{"compound": "TaNbRu3", "space_group": "Cmcm", "method": "r2SCAN", "computed energy gap [eV]": 0.0}
{"compound": "Au2ZnAl2(010) slab", "space_group": "Pmmn", "system": "d_slab = 6.5 Å", "method": "HSE06", "computed energy gap [eV]": 0.0}
{"compound": "WTe2", "space_group": "P-6m2", "system": "sheet, 2L", "experimental value": "WTe2 (1T', 6-layer polytype): band gap 0.06 eV (quantum spin Hall monolayer on bilayer graphene/6H-SiC, ARPES)", "method": "rev-vdW-DF2", "computed energy gap [eV]": 1.0}
{"compound": "TiTaMoRh(110) slab", "space_group": "F-43m", "system": "d_slab = 11.1 Å", "method": "optB86b-vdW", "computed energy gap [eV]": 0.0}
{"compound": "hexagonal InGaO3", "experimental value": "InGaO3 (β-Ga2O3 type, C2/m): band gap 3.3 eV (approximate)", "method": "MS1", "computed energy gap [eV]": 2.1}
{"compound": "Cd3Zn2Se2Te3", "space_group": "Imm2", "method": "HSE06", "computed energy gap [eV]": 1.4}
{"compound": "Mg2PdAu6(010) slab", "space_group": "C2/m", "system": "d_slab = 7.9 Å", "method": "vdW-DF3-opt1", "computed energy gap [eV]": 0.0}
{"compound": "Cs2AgPbBr5Cl", "space_group": "I4mm", "method": "LDA", "computed energy gap [eV]": 0.0}
{"compound": "KAg2", "space_group": "P63/mmc", "system": "(10-10) surface, 14.9 Å film", "method": "PBEsol", "computed energy gap [eV]": 0.0}
{"compound": "Co3Ni3In2", "space_group": "Fmmm", "method": "PBEsol+DMFT", "computed energy gap [eV]": 0.0}
{"compound": "Pu2Ni2Sn(100) slab", "space_group": "P4/mbm", "system": "d_slab = 7.0 Å", "method": "r2SCAN", "remark": "not the ground state", "computed energy gap [eV]": 0.0}
{"compound": "Ca2CdI6", "space_group": "P-31m", "system": "sheet, 2L", "method": "TASK", "computed energy gap [eV]": 4.1}
{"compound": "Ruddlesden-Popper Sr3Fe2O6", "space_group": "I4/mmm", "system": "(101) surface, 7.5 Å film", "method": "HSEsol", "remark": "not the ground state", "computed energy gap [eV]": 2.1}
{"compound": "Ca4GeTe3S2", "space_group": "P1", "method": "TASK", "computed energy gap [eV]": 2.7}
{"compound": "ZrCo2P2(11-20) slab", "space_group": "P-3m1", "system": "d_slab = 3.6 Å", "method": "HSE06", "computed energy gap [eV]": 0.0}
{"compound": "PtB", "system": "(100) film, about 8 Å thick, with nickel in place of the outermost platinum", "method": "HSE06", "computed energy gap [eV]": 0.0}
{"compound": "Ru2IrSi3", "space_group": "P4/mmm", "method": "HSE06", "computed energy gap [eV]": 0.0}
{"compound": "AuSn2Sb(11-20) slab", "space_group": "R3m", "system": "d_slab = 6.2 Å", "method": "HSEsol", "computed energy gap [eV]": 0.0}
{"compound": "Ta2NbWC4(110) slab", "space_group": "P4mm", "system": "d_slab = 11.1 Å", "method": "r2SCAN", "computed energy gap [eV]": 0.0}
{"compound": "SnSe", "system": "(110) film, about 8 Å thick, with sulfur in place of the outermost selenium", "method": "AM05", "computed energy gap [eV]": 0.7}
{"compound": "V8Mo3", "space_group": "C2/m", "method": "rMS-RPBEl", "computed energy gap [eV]": 0.0}
{"compound": "CuGa2Te4", "space_group": "I-42m", "system": "(101) surface, 15.5 Å film", "method": "HISS", "computed energy gap [eV]": 0.0}
{"compound": "Ni3Cu5In4", "space_group": "P-3m1", "method": "PBEsol", "computed energy gap [eV]": 0.0}
{"compound": "Mg2CuAl", "space_group": "P4mm", "method": "OFR2", "computed energy gap [eV]": 0.0}
{"compound": "BaCaSi(010) slab", "space_group": "Pnma", "system": "d_slab = 5.0 Å", "method": "HSE06", "computed energy gap [eV]": 0.2}
{"compound": "Sr2CoWO6", "space_group": "I4/m", "system": "(100) surface, 11.0 Å film", "method": "PBEsol+DMFT", "remark": "not the ground state", "computed energy gap [eV]": 1.9}
{"compound": "RhAl6Ge2(10-10) slab", "space_group": "P-62m", "system": "d_slab = 17.5 Å", "method": "r2SCAN+SOC", "computed energy gap [eV]": 0.0}
{"compound": "SrZnGa(11-20) slab", "space_group": "P63/mmc", "system": "d_slab = 9.1 Å", "method": "PBEsol", "computed energy gap [eV]": 0.0}
{"compound": "Sc6TaO12(11-20) slab", "space_group": "R-3", "system": "d_slab = 9.2 Å", "method": "HSE06", "computed energy gap [eV]": 4.8}
{"compound": "NiGe", "space_group": "P6/mmm", "system": "(10-10) surface, 14.3 Å film", "method": "LDA", "computed energy gap [eV]": 0.0}
{"compound": "HfS(110) slab", "space_group": "I41md", "system": "d_slab = 8.3 Å", "method": "HISS", "computed energy gap [eV]": 0.3}
{"compound": "PdGeS3", "space_group": "Cmc21", "system": "sheet, 3L", "method": "LDA", "remark": "doubtful: the cell may not be fully relaxed", "computed energy gap [eV]": 0.6}